{"formula": "BaSrZrTaO6", "sg": "P4_2/mmc", "xc": "DFT-HSE06", "density of electronic states g(E) within roughly 0.4 eV on either side of the Fermi level [states/eV per atom]": 0.173}
{"formula": "Ru2CuAl6", "sg": "C2/m", "case": "Immm ordering", "xc": "r2SCAN+SOC", "density of electronic states g(E) within roughly 0.4 eV on either side of the Fermi level [states/eV per atom]": 0.454}
{"formula": "Y6In3O2", "sg": "I4/mmm", "case": "+0.8% isotropic strain within the (001) plane", "xc": "DFT-PBEsol", "density of electronic states g(E) within roughly 0.4 eV on either side of the Fermi level [states/eV per atom]": 0.535, "E_strained − E_unstrained [meV/atom]": 1.009, "⟨σ∥⟩ (tension positive) [GPa]": 1.026}
{"formula": "Hf4CoP", "sg": "P4/mcc", "case": "uniaxial [001] strain of -2.25%, laterally clamped", "xc": "optB88-vdW", "density of electronic states g(E) within roughly 0.4 eV on either side of the Fermi level [states/eV per atom]": 0.881}
{"formula": "MnPb4", "sg": "Fmmm", "xc": "SOGGA", "remark": "not the ground state; doubtful: the average over energy may be far from the value at the Fermi level itself, and can even change the other way", "density of electronic states g(E) within roughly 0.4 eV on either side of the Fermi level [states/eV per atom]": 0.686}
{"formula": "NbPd6Cu", "sg": "Amm2", "case": "+2% isotropic strain within the (010) plane", "xc": "DFT-PBEsol", "density of electronic states g(E) within roughly 0.4 eV on either side of the Fermi level [states/eV per atom]": 0.763, "E_strained − E_unstrained [meV/atom]": 12.15, "⟨σ∥⟩ (tension positive) [GPa]": 6.606}
{"formula": "ordered Ta0.8Nb0.2Se2", "sg": "Cm", "xc": "rVV10", "density of electronic states g(E) within roughly 0.4 eV on either side of the Fermi level [states/eV per atom]": 0.656}
{"formula": "MnNi4Au", "sg": "P-1", "case": "using the MnPd4Au cell parameters", "xc": "DFT-PBEsol", "density of electronic states g(E) within roughly 0.4 eV on either side of the Fermi level [states/eV per atom]": 1.723, "spin polarisation of the electronic states near the Fermi level [%]": -34.35, "largest local magnetic moment (spin contribution) [μ_B]": 3.931}
{"formula": "LiNbCoAl", "sg": "P4/nmm", "xc": "DFT-PBEsol", "density of electronic states g(E) within roughly 0.4 eV on either side of the Fermi level [states/eV per atom]": 0.690, "energy relative to the ordered F-43m structure [meV/atom]": 235.9}
{"formula": "NbWSe2Te2", "sg": "P3m1", "case": "+1% isotropic strain within the (0001) plane", "xc": "DFT-r2SCAN", "remark": "doubtful: the average over energy may be far from the value at the Fermi level itself, and can even change the other way", "density of electronic states g(E) within roughly 0.4 eV on either side of the Fermi level [states/eV per atom]": 0.436}
{"formula": "SrCa3Pt2Pd", "sg": "R3m", "case": "50% unlike-species pairs, R3m ordering", "xc": "r2SCAN+SOC", "density of electronic states g(E) within roughly 0.4 eV on either side of the Fermi level [states/eV per atom]": 0.302}
{"formula": "ordered MoAs0.5P0.5", "sg": "Pmm2", "xc": "DFT-r2SCAN", "density of electronic states g(E) within roughly 0.4 eV on either side of the Fermi level [states/eV per atom]": 0.423}